At the RPBE on rescaled r2SCAN geometries level, a free-standing 0.84 nm diameter [001] nanowire of RhSi (Pnma) (26 atoms per repeat, as Rh13Si13, 300 K, current along the wire) (remark: not checked against measurements; partly reconstructed from the ideal cut) shows a conductance in the ballistic limit of 3.98 G₀, a ballistic conductance per unit cross-sectional area of 0.542 ×10¹⁵ S/m², a ballistic conductance per unit area relative to bulk of 2.38 and a conductivity normalised by its bulk value at the same constant τ of 1.80.
According to PBEsol on rescaled r2SCAN geometries, a free-standing 0.99 nm diameter [110] nanowire of tetragonal Al3 Os2 (I4/mmm, #139) (wire stoichiometry Al15Os10, 25 atoms in the 1D unit cell, temperature 300 K, axial current flow) (remark: not checked against measurements; partly reconstructed from the ideal cut; functionals differ widely on its moments) has a conductance in the ballistic limit of 3.59 G₀, a ballistic conductance per unit cross-sectional area of 0.358 ×10¹⁵ S/m², a ballistic conductance per unit area relative to bulk of 0.619 and a conductivity normalised by its bulk value at the same constant τ of 0.231.
According to PBEsol on rescaled r2SCAN geometries, a free-standing 1.58 nm diameter [110] nanowire of NbP (I41md) (58 atoms per repeat, as Nb29P29, 300 K, current along the wire) (remark: not checked against measurements; partly reconstructed from the ideal cut; functionals differ widely on its moments) has a conductance in the ballistic limit of 5.48 G₀, a ballistic conductance per unit cross-sectional area of 0.219 ×10¹⁵ S/m², a ballistic conductance per unit area relative to bulk of 3.05, a conductivity normalised by its bulk value at the same constant τ of 0.983 and a ratio of majority-spin to total ballistic conductance of 52 %.
According to RPBE on rescaled r2SCAN geometries, a free-standing 0.63 nm diameter [100] nanowire of Pt2Si (I4/mmm) (8 atoms per repeat, as Pt5Si3, 300 K, current along the wire) (remark: not checked against measurements; partly reconstructed from the ideal cut; gapped, so only thermal carriers conduct and the value is very unsure) has a conductance in the ballistic limit of 1.26 G₀, a ballistic conductance per unit cross-sectional area of 0.304 ×10¹⁵ S/m², a ballistic conductance per unit area relative to bulk of 0.621 and a conductivity normalised by its bulk value at the same constant τ of 0.347.
According to PBEsol + non-self-consistent spin-orbit coupling on rescaled r2SCAN geometries, a free-standing 0.57 nm diameter [110] nanowire of cubic Al2 Au1 (Fm-3m, #225) (wire stoichiometry Al4Au2, 6 atoms in the 1D unit cell, temperature 300 K, axial current flow) (remark: not checked against measurements; partly reconstructed from the ideal cut; run without spin, though it may be magnetic) has a conductance in the ballistic limit of 1.84 G₀, a ballistic conductance per unit cross-sectional area of 0.561 ×10¹⁵ S/m², a ballistic conductance per unit area relative to bulk of 0.843 and a conductivity normalised by its bulk value at the same constant τ of 0.419.
According to RPBE on rescaled r2SCAN geometries, a free-standing 1.49 nm diameter [100] nanowire of Al3Hf (I4/mmm) (D022 structure, 40 atoms per repeat, as Al30Hf10, 300 K, current along the wire) (remark: not checked against measurements; partly reconstructed from the ideal cut; functionals differ widely on its moments) has a conductance in the ballistic limit of 6.45 G₀, a ballistic conductance per unit cross-sectional area of 0.281 ×10¹⁵ S/m², a ballistic conductance per unit area relative to bulk of 0.550, a conductivity normalised by its bulk value at the same constant τ of 0.188 and a ratio of majority-spin to total ballistic conductance of 49 %.
According to r2SCAN meta-GGA, a free-standing 0.97 nm diameter [10-10] nanowire of hexagonal C1 W1 (P-6m2, #187) (wire stoichiometry W18C18, 36 atoms in the 1D unit cell, temperature 300 K, axial current flow) (remark: not checked against measurements; magnetic here, unlike the bulk, perhaps spuriously; functionals differ widely on its moments; another spin state competes; very sensitive to the Fermi level) has a conductance in the ballistic limit of 1.31 G₀, a ballistic conductance per unit cross-sectional area of 0.137 ×10¹⁵ S/m², a ballistic conductance per unit area relative to bulk of 0.517, a conductivity normalised by its bulk value at the same constant τ of 0.130 and a ratio of majority-spin to total ballistic conductance of 46 %.
According to r2SCAN meta-GGA, a free-standing 2.53 nm diameter [100] nanowire of cubic Al3 Sc1 (Pm-3m, #221) (wire stoichiometry Al90Sc30, 120 atoms in the 1D unit cell, temperature 300 K, axial current flow) (remark: not checked against measurements) has a ballistic conductance for a Fermi level shift of -0.2 eV of 25.0 G₀, a ballistic conductance for a Fermi level shift of -0.1 eV of 23.2 G₀, a ballistic conductance for a Fermi level shift of +0.1 eV of 23.7 G₀ and a ballistic conductance for a Fermi level shift of +0.2 eV of 25.6 G₀.
According to PBEsol on rescaled r2SCAN geometries, a free-standing 1.28 nm diameter [110] nanowire of cubic Hf1 N1 (Fm-3m, #225) (wire stoichiometry Hf18N18, 36 atoms in the 1D unit cell, temperature 300 K, axial current flow) (remark: not checked against measurements; another spin state competes) has a ballistic conductance for a Fermi level shift of -0.2 eV of 6.91 G₀, a ballistic conductance for a Fermi level shift of -0.1 eV of 7.58 G₀, a ballistic conductance for a Fermi level shift of +0.1 eV of 7.02 G₀ and a ballistic conductance for a Fermi level shift of +0.2 eV of 6.44 G₀.
At the r2SCAN meta-GGA level, a free-standing 0.76 nm diameter [2-1-10] nanowire of trigonal Al3 Pd2 (P-3m1, #164) (wire stoichiometry Al7Pd5, 12 atoms in the 1D unit cell, temperature 300 K, axial current flow) (remark: not checked against measurements; partly reconstructed from the ideal cut) shows a ballistic conductance for a Fermi level shift of -0.2 eV of 2.19 G₀, a ballistic conductance for a Fermi level shift of -0.1 eV of 2.45 G₀, a ballistic conductance for a Fermi level shift of +0.1 eV of 3.40 G₀ and a ballistic conductance for a Fermi level shift of +0.2 eV of 2.85 G₀.
According to PBEsol on rescaled r2SCAN geometries, a free-standing 0.99 nm diameter [10-10] nanowire of trigonal Al3 Cu2 (P-3m1, #164) (wire stoichiometry Al22Cu16, 38 atoms in the 1D unit cell, temperature 300 K, axial current flow) (remark: not checked against measurements; run without spin, though it may be magnetic) has a ballistic conductance for a Fermi level shift of -0.2 eV of 3.36 G₀, a ballistic conductance for a Fermi level shift of -0.1 eV of 3.91 G₀, a ballistic conductance for a Fermi level shift of +0.1 eV of 3.46 G₀ and a ballistic conductance for a Fermi level shift of +0.2 eV of 4.33 G₀.
At the r2SCAN meta-GGA level, a free-standing 0.56 nm diameter [110] nanowire of tetragonal Al3 Zr1 (I4/mmm, #139) (D023, Al6Zr2 per 8-atom repeat, 300 K, conduction along the wire) (remark: not checked against measurements; partly reconstructed from the ideal cut; magnetic here, unlike the bulk, perhaps spuriously) shows a conductance in the ballistic limit of 2.20 G₀, a ballistic conductance per unit cross-sectional area of 0.702 ×10¹⁵ S/m², a ballistic conductance per unit area relative to bulk of 1.63, a conductivity normalised by its bulk value at the same constant τ of 2.00 and a ratio of majority-spin to total ballistic conductance of 68 %.
According to PBEsol + non-self-consistent spin-orbit coupling on rescaled r2SCAN geometries, a free-standing 0.87 nm diameter [100] nanowire of orthorhombic Ru2 Si1 (Pnma, #62) (wire stoichiometry Ru16Si8, 24 atoms in the 1D unit cell, temperature 300 K, axial current flow) (remark: not checked against measurements; partly reconstructed from the ideal cut) has a conductance in the ballistic limit of 2.22 G₀, a ballistic conductance per unit cross-sectional area of 0.293 ×10¹⁵ S/m², a ballistic conductance per unit area relative to bulk of 0.597 and a conductivity normalised by its bulk value at the same constant τ of 0.469.
At the RPBE on rescaled r2SCAN geometries level, a free-standing 0.78 nm diameter [100] nanowire of cubic Mo3 Si1 (Pm-3n, #223) (wire stoichiometry Mo12Si4, 16 atoms in the 1D unit cell, temperature 300 K, axial current flow) (remark: not checked against measurements) shows a conductance in the ballistic limit of 5.45 G₀, a ballistic conductance per unit cross-sectional area of 0.870 ×10¹⁵ S/m², a ballistic conductance per unit area relative to bulk of 1.08, a conductivity normalised by its bulk value at the same constant τ of 0.642 and a ratio of majority-spin to total ballistic conductance of 46 %.
According to PBEsol + non-self-consistent spin-orbit coupling on rescaled r2SCAN geometries, a free-standing 1.27 nm diameter [110] nanowire of cubic C1 Ta1 (Fm-3m, #225) (wire stoichiometry Ta18C18, 36 atoms in the 1D unit cell, temperature 300 K, axial current flow) (remark: not checked against measurements; functionals differ widely on its moments; its moments gain little, and may vanish with more k-points) has a ballistic conductance for a Fermi level shift of -0.2 eV of 7.57 G₀, a ballistic conductance for a Fermi level shift of -0.1 eV of 7.62 G₀, a ballistic conductance for a Fermi level shift of +0.1 eV of 6.10 G₀ and a ballistic conductance for a Fermi level shift of +0.2 eV of 6.23 G₀.
According to r2SCAN meta-GGA, a free-standing 0.78 nm diameter [110] nanowire of ScAl (Pm-3m) (12 atoms per repeat, as Al6Sc6, 300 K, current along the wire) (remark: not checked against measurements; magnetic here, unlike the bulk, perhaps spuriously) has a conductance in the ballistic limit of 1.15 G₀, a ballistic conductance per unit cross-sectional area of 0.184 ×10¹⁵ S/m², a ballistic conductance per unit area relative to bulk of 0.476, a conductivity normalised by its bulk value at the same constant τ of 0.252 and a ratio of majority-spin to total ballistic conductance of 56 %.